Ga4AlP2As3 (100) surface in #119, 7.9 Å thick / r²SCAN / γ_surf 0.8 J/m²
TiTaWMo (010) surface in #35, 4.5 Å thick / SevenNet-l3i5 (machine-learned potential) / γ_surf 2.3 J/m²
Hg2STe (11-20) surface in #160, 4.4 Å thick / GGA-PBE (remark: doubtful: it includes the strain energy of another functional's geometry) / γ_surf 0.0 J/m²
IrPd3 (010) surface in #11, 7.7 Å thick / MACE-MPA-0 (machine-learned potential) / γ_surf 1.9 J/m²
rock-salt hafnium(III) nitride (001) surface in #225, 6.8 Å thick / r²SCAN (remark: doubtful: it includes the strain energy of another functional's geometry) / γ_surf 1.7 J/m²
TiIn (11-20) surface in #187, 9.3 Å thick / PET-OMat-S (machine-learned potential) / γ_surf 1.0 J/m²
Fe3Ni2 (0001) surface in #166, 8.1 Å thick / PET-OMat-S (machine-learned potential) / γ_surf 2.2 J/m²
CdSnSb2 (11-20) surface in #160, 9.3 Å thick / PET-OMat-S (machine-learned potential) / γ_surf 0.3 J/m²
orthorhombic platinum monogermanide (001) surface, 6.2 Å thick / SevenNet-l3i5 (machine-learned potential) / γ_surf 0.8 J/m²
TaNO (001) surface in #12, 12.8 Å thick / rev-vdW-DF2 (remark: doubtful: it includes the strain energy of another functional's geometry) / γ_surf 1.4 J/m²
triiron aluminide (110) surface in #225, 8.1 Å thick / SevenNet-l3i5 (machine-learned potential) / γ_surf 1.5 J/m²
CuPt-ordered Ga2PAs (11-20) surface, 3.9 Å thick / GGA-PBEsol (remark: doubtful: it includes the strain energy of another functional's geometry) / γ_surf 0.6 J/m²
α′-digallium trisulfide (010) surface in #9, 9.6 Å thick / CHGNet 0.3.0 (machine-learned potential) / γ_surf 0.2 J/m²
ZrNiSi2 (100) surface in #31, 7.7 Å thick / DFT-LDA (remark: doubtful: it includes the strain energy of another functional's geometry) / γ_surf 1.7 J/m²
ZrTiSi4 (001) surface in #13, 4.3 Å thick / PET-MAD-S 1.6 (machine-learned potential) / γ_surf 1.9 J/m²
In3GaSb4 (010) surface in #8, 11.6 Å thick / GGA-PBE / γ_surf 0.4 J/m²